Simulation summary

- PbMgS2 (R3m), at 6 GPa: HSE06@PBE calculated smallest valence-to-conduction band gap at the same k-point 2.130 eV